First-principles data

Calculations on BaSrO4 (Pmmn) (2 + 2 superlattice) with mBEEF yield a volume of 17.3 Å3/atom.